{"formula": "TiNbRu4Al2", "sg": "R-3m", "case": "(11-20) surface, 4.3 Å film", "xc": "GGA-PBEsol", "theoretical band-gap energy [eV]": 0.0}
{"formula": "trigonal Ge6SiC", "sg": "P3m1", "case": "In incorporated on the Ge sublattice (site 3 of 6), 1-in-24 replacement", "xc": "r²SCAN", "energy of substitution [eV]": 1.0}
{"formula": "HfSSe", "sg": "P3m1", "xc": "LDA", "theoretical energy gap between occupied and unoccupied states [eV]": 0.136}
{"formula": "monoclinic ordered Mg0.6Zn0.4O", "sg": "C2/m", "xc": "SevenNet-0 (machine-learned potential)", "softest optical mode frequency at q = 0 (negative if unstable) [1/cm]": 132.3}
{"formula": "monoclinic ordered SnS1.25Se0.75", "sg": "Pm", "xc": "MACE-MPA-0+D3(BJ) (machine-learned potential)", "remark": "without LO-TO splitting", "ω_max(Γ) [1/cm]": 306}
{"formula": "rhombohedral Ge5Si9", "sg": "R3m", "xc": "GFN1-xTB (tight binding)", "theoretical max. energy gap near EF [eV]": 0.353, "theoretical energy gap between occupied and unoccupied states [eV]": 0.353}
{"formula": "cotunnite-type CaF2", "case": "(010) surface, 5.5 Å slab", "xc": "GGA-PBE", "average nearest-neighbor distance [Å]": 2.217, "separation of the film's two opposite outermost atomic planes [Å]": 5.147, "minimum atomic pair distance r_min [Å]": 2.153}
{"formula": "monoclinic AlGaCdTe4", "sg": "C2", "xc": "LDA", "harmonic mean of the directional hole effective masses [m₀]": 0.239}